{"compound": "Pt3InGa2", "space_group": "P21/m, monoclinic", "method": "r2SCAN meta-GGA", "resistivity times mean free path along worst axis [×10⁻¹⁶ Ω m²]": 30.1}
{"compound": "Ir4PdGa5", "space_group": "P4/mmm, tetragonal", "method": "r2SCAN meta-GGA", "resistivity times mean free path along worst axis [×10⁻¹⁶ Ω m²]": 17.4}
{"compound": "Ca2AuGa7", "space_group": "P-4m2, tetragonal", "method": "r2SCAN meta-GGA", "resistivity times mean free path along worst axis [×10⁻¹⁶ Ω m²]": 59.5}
{"compound": "CaScRuO6", "space_group": "P-31c, trigonal", "method": "r2SCAN meta-GGA", "resistivity times mean free path along worst axis [×10⁻¹⁶ Ω m²]": 196, "spin polarisation of current [%]": 100}
{"compound": "Sc6Pd5Al", "space_group": "Cmmm, orthorhombic", "method": "r2SCAN meta-GGA", "resistivity times mean free path along worst axis [×10⁻¹⁶ Ω m²]": 13.5}
{"compound": "PuNi2GeH", "space_group": "Cmcm, orthorhombic", "method": "r2SCAN meta-GGA", "resistivity times mean free path along worst axis [×10⁻¹⁶ Ω m²]": 35.3}
{"compound": "Ti4MnCo5", "space_group": "P4/mmm, tetragonal", "method": "r2SCAN meta-GGA", "resistivity times mean free path along worst axis [×10⁻¹⁶ Ω m²]": 21.1, "spin polarisation of current [%]": 58}
{"compound": "Ir2AlB2", "space_group": "I4/mmm, tetragonal", "method": "r2SCAN meta-GGA", "resistivity times mean free path along worst axis [×10⁻¹⁶ Ω m²]": 27.7}
{"compound": "SrMgAl2Ge2", "space_group": "P-3m1, trigonal", "method": "r2SCAN meta-GGA", "resistivity times mean free path along worst axis [×10⁻¹⁶ Ω m²]": 53.2}
{"compound": "B19 AuCd", "space_group": "Pmma, orthorhombic", "method": "r2SCAN meta-GGA", "resistivity times mean free path along worst axis [×10⁻¹⁶ Ω m²]": 10.7}
{"compound": "YRhSi3", "space_group": "I4mm, tetragonal", "method": "r2SCAN meta-GGA", "resistivity times mean free path along worst axis [×10⁻¹⁶ Ω m²]": 18.8}
{"compound": "Zr13S24", "space_group": "P-1", "method": "r2SCAN meta-GGA", "resistivity times mean free path along worst axis [×10⁻¹⁶ Ω m²]": 267}
{"compound": "AgGe5Te6", "space_group": "C2/m", "method": "r2SCAN+rVV10", "resistivity times mean free path along worst axis [×10⁻¹⁶ Ω m²]": 24.9}
{"compound": "TiTa4W3", "space_group": "Pmmm", "method": "r2SCAN meta-GGA", "resistivity times mean free path along worst axis [×10⁻¹⁶ Ω m²]": 13.5}
{"compound": "Nb4Rh", "space_group": "R-3m, rhombohedral", "method": "r2SCAN meta-GGA", "resistivity times mean free path along worst axis [×10⁻¹⁶ Ω m²]": 10.0}
{"compound": "Pt2Cu", "space_group": "Cmcm, orthorhombic", "method": "r2SCAN meta-GGA", "resistivity times mean free path along worst axis [×10⁻¹⁶ Ω m²]": 14.6}